First-principles data

| Crystal | System | Method | Remark | Result |
|---|---|---|---|---|
| clean Mo(110) | reaction Hacac → acac* + H* (by O-H scission; Hacac = acetylacetone (enol)), 1.12 nm² surface unit cell | r2SCAN+rVV10 | not checked against measurements | final-state energy with products adsorbed, relative to reactants at infinite separation -3.80 eV |
| reaction Ru(Me-amd)(CO)2* → Ru(Me-amd)(CO)* + CO* on Ru(0001) | Me-amd: N,N'-dimethylacetamidinate | RPBE//rev-vdW-DF2 | this method puts whole depositions too far uphill | reaction energy at infinite separation of the adsorbed species -0.53 eV |